- film of Pb3Cr on amorphous HfO2: r²SCAN (remark: a learned potential made the glass; this method failed a lab check: effective work function on HfO₂) effective work function 3.98 eV
- SrTiO3(100)/MgAs4(101) heterojunction: r2SCAN+rVV10 with HSE06 band edges valence offset (film less substrate) -2.63 eV, conduction offset (film less substrate) -0.695 eV
- La2O2Se(01-11)/Ge(100) heterojunction, coincidence cell 2: r2SCAN+rVV10 with HSE06 band edges valence offset (film less substrate) -2.27 eV, conduction offset (film less substrate) 0.315 eV
- Ge0.3125Si0.6875–Ge0.5Si0.5 heterointerface (substrate: Si(110)): HSE06+SOC electron barrier from the first layer into the second 0.0441 eV, hole barrier from the first layer into the second -0.198 eV, computed first layer's gap 0.848 eV, computed second layer's gap 0.693 eV
- Fd-3m ZrW2(110) on R-3c NdAlO3(10-14): r2SCAN+rVV10 shortest distance across 1.95 Å, interface dipole 0.388 eV
- BiO2(100)/WSe2(0001) stack: r2SCAN+rVV10 work of separation 0.261 J/m², shortest distance across 3.42 Å, interface dipole 0.0400 eV
- ML phosphorene contacted by Tl(0001): r2SCAN+rVV10 with HSE06 band edges (remark: this method failed a lab check: a barrier's change between two contacts, against spectra) electron barrier 0.290 eV, hole barrier 1.23 eV
- Sr/Ge(001) stack: r²SCAN interface energy -1.69 J/m²
- monolayer W0.5Mo0.5Te2 stacked on monolayer GaTe: r2SCAN+rVV10 with HSE06 band edges (remark: this method failed a lab check: barrier for holes) hole barrier from the lower sheet into the upper -0.733 eV
- InSb(110)/Ge(110) heterojunction: r2SCAN+rVV10 with HSE06 band edges valence offset (film less substrate) -0.398 eV, conduction offset (film less substrate) -0.852 eV [measured: the interface of Ge with InSb: valence band offset 0 eV (in size, Ge overlayer on InSb substrate, photoemission), conduction band offset 0.5 eV (in size, (110) face, amorphous Ge overlayer, photoemission)]
- cubic ZrO2(110)/Ag3PO4(110) heterojunction: r2SCAN+rVV10 with HSE06 band edges valence offset (film less substrate) -0.448 eV, conduction offset (film less substrate) 2.78 eV
- MnAl2Si [P6_3/mmc, #194]: r²SCAN strain at the best simple match to Co(0001) that keeps its symmetry 7.4 %
- CaGa4O7(100)/PdSe2(001) heterojunction: r2SCAN+rVV10 with HSE06 band edges valence offset (film less substrate) -1.93 eV
- AgCuS(010)/ZnSe(100) heterojunction: r2SCAN+rVV10 with HSE06 band edges valence offset (film less substrate) 1.55 eV, conduction offset (film less substrate) 0.333 eV
- Ag(110)/CaIn2P2(10-10) stack: r2SCAN+rVV10 shortest distance across 2.59 Å, interface dipole 0.667 eV
- I4/mmm K2MgH4(001) on Fm-3m RbF(100): r2SCAN+rVV10 work of separation 0.451 J/m², shortest distance across 2.74 Å, interface dipole 0.525 eV
- MnBi2Te4 bilayer: r2SCAN+rVV10 normal stiffness 30.5 GPa/nm, shear stiffness 14.8 GPa/nm, gap between the layers' outermost nuclei 3.07 Å
- P41212 TeO2(110) on Fm-3m CaF2(111): r2SCAN+rVV10 with HSE06 band edges valence offset (film less substrate) 2.75 eV, conduction offset (film less substrate) -2.62 eV
- R-3m Bi(0001) on Fm-3m CaS(100): r2SCAN+rVV10 (remark: this method failed a lab check: work of separation) work of separation 0.356 J/m²
- LaYN2 [P4/mmm, #123], (110) surface: r²SCAN ionization potential 2.73 eV
- F-43m AlSb(110) on P63/mmc MoTe2(0001), fit 2: r2SCAN+rVV10 with HSE06 band edges valence offset (film less substrate) 0.116 eV, conduction offset (film less substrate) 0.462 eV
- monolayer MoSSe stacked on monolayer HfSeS: r2SCAN+rVV10 with HSE06 band edges (remark: this method failed a lab check: barrier for holes) hole barrier from the lower sheet into the upper -0.537 eV
- Rh7Ir2 [P-31m]: r²SCAN density 14.75 g/cm³, energy above competing phases 3 meV/atom, cohesive energy 5.83 eV/atom, states at Fermi level 1.09 per eV per atom
- Ta(110)/WS2(0001) stack: r2SCAN+rVV10 (remark: this method failed a lab check: work of separation) work of separation 1.48 J/m²